Simulation summary

Calculations on Hf3Ni [I4/mmm] with DFT-PBEsol yield a V/N of 18.3 Å^3/atom.

Calculations on Al3 Zn3 Zr2 [Pmmm] ((100) in-plane biaxial strain of +1.5%) with DFT-r2SCAN yield a lattice parameter a of 4.015 Å, a length of lattice vector b of 4.138 Å, a unit-cell parameter c of 8.165 Å, a ρ_calc of 5.625 g/cm³, a mean distance to the closest neighbouring atom of 2.857 Å and a shortest center-to-vertex distance in the Zn coordination polyhedron of 2.850 Å.